Simulation summary

AsGa3N4 [P3m1, #156]; PBEsol; volume: 12.4 Å^3/atom